Computed values

With optB88-vdW//r²SCAN+rVV10, we obtain for the reaction [C6H5N]H* + SiH(NMe2)3 → [C6H5N]SiH(NMe2)2* + HNMe2 (SiH(NMe2)3 = tris(dimethylamino)silane) at a full inhibitor layer of aniline (bound by aniline → C6H6N* + ½ H2; 2.7 per nm²) on pristine W(110) (slab cell with a surface area of 1.48 nm²) (remark: not checked against measurements) a TS energy relative to separated reactants of 1.03 eV, a ΔE‡ (from the adsorbed state) of 2.03 eV, an energy of the adsorbed products relative to the separated reactants of -0.35 eV and a ΔE, separated reactants → separated products of 0.14 eV.
Calculations on the reaction O-H* + Si3H8 → O-SiH(SiH3)2* + H2 on amorphous HfO<sub>2</sub> surface bearing 6.7 OH groups per nm² (slab cell with a surface area of 1.19 nm²) with r²SCAN+rVV10 (remark: one patch of a glass that a learned potential made) yield a H-H separation at the saddle point (bond formed in the reaction) of 1.36 Å, a d<sub>TS</sub>(Si–O) of the bond formed in the reaction of 1.71 Å, a d<sub>TS</sub>(O–H) of the bond cleaved in the reaction of 1.04 Å, a d<sub>TS</sub>(Si–H) of the bond cleaved in the reaction of 2.48 Å, a lower bound for the imaginary normal-mode frequency of the first-order saddle point of 84 1/cm and a zero-point energy correction to the transition-state energy relative to the separated reactants of -0.01 eV.
With transition-state theory on optB88-vdW//r²SCAN+rVV10, we obtain for the reaction Ge-H* + SiH3Cl → Ge-Cl* + SiH4 on H-covered Si<sub>0.5</sub>Ge<sub>0.5</sub>(100)-(2×1) in which both atoms of every dimer carry one H each (1.22 nm² supercell, gas pressure 10 Pa) (remark: r2SCAN+rVV10 missed its lab check on sticking probabilities; one random arrangement of the alloy) an Arrhenius activation energy of the reaction from the adsorbed state at 250 °C of 1.39 eV, a log10 of the surface reaction rate constant relative to the adsorbed state, k in s⁻¹, T = 250 °C of -1.0, a log10 k<sub>r</sub> (reverse reaction, k<sub>r</sub> in s⁻¹) at 250 °C of -0.8 and a lg of the reactive collision probability at the surface at 250 °C of -13.9.
With transition-state theory on HSE06-D3(BJ)//r²SCAN+rVV10, we obtain for the reaction O-H* + MoCl5 → O-MoCl4* + HCl on Si(100)(2×1) saturated with one OH/H pair per dimer (all OH on one side of the row) (1.18 nm² supercell, gas pressure 10 Pa) (remark: r2SCAN+rVV10 missed its lab check on sticking probabilities; a lower, reacted state exists; other bonds change too) a log10 k<sub>r</sub> (reverse reaction, k<sub>r</sub> in s⁻¹) at 250 °C of 11.2 and a lg of the reactive collision probability at the surface at 250 °C of 0.0.
With transition-state theory on optB88-vdW//r²SCAN+rVV10, we obtain for the reaction O-H* + Ru(EtCp)2 → O-Ru(EtCp)* + EtCpH (Ru(EtCp)2 = bis(ethylcyclopentadienyl)ruthenium) at a full inhibitor layer of (tert-butyl)(dimethylamino)dimethylsilane (bound by SiMe2(tBu)(NMe2) + H* → SiC6H15* + C2H7N; 2.1 per nm²), less one molecule per cell, on amorphous SiO2 with 4.1 OH per nm² (1.45 nm² cell, gas at 10 Pa) (remark: not checked against measurements; a higher saddle may lie on the way; an unconfirmed saddle; one patch of a glass that a learned potential made; the slab has a lower form; with estimated vibrations) a log10 of the net rate per site in s⁻¹ at 150 °C, ignoring competing reactions of -17.9, a log10 of the net rate per site in s⁻¹ at 250 °C, ignoring competing reactions of -14.9 and a log10 of the net rate per site in s⁻¹ at 350 °C, ignoring competing reactions of -13.0.
Calculations on the reaction [C6H5S]* + HfCp(NMe2)3 → NMe2* + [C6H5S]Hf(C5H5)(NMe2)2* (HfCp(NMe2)3 = (cyclopentadienyl)tris(dimethylamido)hafnium) at a full inhibitor layer of benzenethiol (bound by PhSH → C6H5S* + ½ H2; 1.9 per nm²) on pristine Ru(0001) (1.57 nm² supercell, gas pressure 10 Pa) with transition-state theory on r²SCAN+rVV10 (remark: not checked against measurements; an unconfirmed saddle; with estimated vibrations) yield a log10(ν / s⁻¹) of the reaction out of the adsorbed state at 250 °C of 8.4 and a log10 of the surface reaction rate constant relative to the adsorbed state, k in s⁻¹, T = 250 °C of -10.2.
Calculations on the reaction Si(NCO)4 → Si(NCO)3* + NCO* at a full inhibitor layer of butanethiol (bound by BuSH → C4H9S* + ½ H2; 5.9 per nm²) on pristine Mo(110) (1.54 nm² supercell, gas pressure 10 Pa) with transition-state theory on rev-vdW-DF2//r²SCAN+rVV10 (remark: not checked against measurements; from a constrained structure, not a true saddle; its electronic state is in doubt; the inhibitors move aside, over an unknown barrier; the top may be a constrained point on the way into the layer; with estimated vibrations) yield a log10 of the surface reaction rate constant relative to the adsorbed state, k in s⁻¹, T = 250 °C of -22.8.
Calculations on the reaction Mo(CO)6 → Mo(CO)5* + CO* at a full inhibitor layer of ethanol (bound by EtOH → C2H5O* + ½ H2; 6.7 per nm²), less one molecule per cell, on clean TiN(100) (slab cell with a surface area of 1.78 nm²) with optB88-vdW//r²SCAN+rVV10 (remark: not checked against measurements) yield a TS energy relative to separated reactants of 0.81 eV, a ΔE‡ (from the adsorbed state) of 1.52 eV and a TS energy on the inhibited surface relative to that on the uninhibited surface, each at its best site of 1.63 eV.